Simulation summary

Within r²SCAN+U, orthorhombic iron molybdenum oxide (Fe2MoO6) (space group Aea2) is found to have a lead of parallel spins over the best other order of -204.8 meV per magnetic atom.

PbGe2O6 (space group P-31m) was studied in r2SCAN, where its shear modulus equals 98 GPa and its Young's modulus equals 251 GPa.

tetragonal zirconium tin oxide (ZrSn2O6) (space group P42/mnm) was studied in r²SCAN+rVV10, where its net moment equals 0.0 μB/atom.

Within r²SCAN+U, tetragonal lanthanum manganese rhodium oxide (LaMnRhO4) (space group P4/nmm) is found to have a density of 6.72 g/cm³, an energy above competing phases of 228 meV/atom and a states at Fermi level of 0.24 per eV per atom.

tetragonal calcium manganese germanide (CaMnGe) (space group P4/nmm) was studied in r2SCAN, where its energy of formation equals -0.6 eV/atom.

BaCdPF (space group P63mc) was studied in AFQMC on cohesion (against r²SCAN), where its correction by AFQMC to the cohesive energy equals -0.08 eV per atom.

Within HSE06+D3, tetragonal (CH4ON2)2(As4O6) (space group P-4m2) is found to have a computed least direct gap of 5.07 eV and a density of 1.78 g/cm³.

orthorhombic Ge1 S2 Se1 (space group P212121) was studied in HSE06 with spin-orbit coupling, where its excess of the least direct gap over the band gap by HSE06 with spin-orbit coupling equals 0.02 eV and its narrowing of HSE06's band gap by spin-orbit coupling equals 0.01 eV.

Within the RPA on the volume (on r²SCAN's orbitals), tetragonal silver aluminum iodide (AgAlI4) (space group I-4) is found to have a volume by the RPA of 38.47 Å³ per atom.

monoclinic calcium niobium oxide (Ca5Nb3O12) (space group P21/c) was studied in r2SCAN, where its shear modulus equals 80 GPa and its Young's modulus equals 205 GPa.

trigonal C7 Hf12 N4 (space group P3m1) was studied in r2SCAN, where its computed band gap equals 0.0 eV.

Within r2SCAN, BaLaO2 (space group P63/mmc) is found to have an energy of formation of -2.9 eV/atom.

FePtSi2 (space group Pmn21) was studied in PBEsol, where its volume equals 13 Å³/atom.

trigonal sodium niobium selenide (Na2NbSe3) (space group P-31m) (bands: r2scan, kelvin: 300) was studied in r²SCAN+DMFT on the frontier bands at 300 K, paramagnetic, where its paramagnet's gap by DMFT on the frontier bands equals 0.0 eV and its paramagnet's lasting local moment along one axis by DMFT on the frontier bands equals 0.6 μB.

Zn4PF5 (space group P-4m2) was studied in r²SCAN+rVV10, where its computed least direct gap equals 1.01 eV.

rhombohedral zinc telluride (ZnTe) (space group R3m) (light: 520, lifetime: 1, gap: HSE06, bands: semilocal) was studied in AMSET (on r²SCAN's bands), where its mobility of electrons in the cell equals 729.9 cm²/(V s) and its mobility of holes in the cell equals 90.8 cm²/(V s).